Computed values

r2SCAN run on B20 RhGe (No. 198) finished: G-modulus = 52.3 GPa, elastic modulus (E) = 133 GPa
isotropic Eliashberg theory in PBEsol run on CoCu2Be2 (I4/mmm) finished: isotropic Migdal–Eliashberg critical temperature = 0.0 K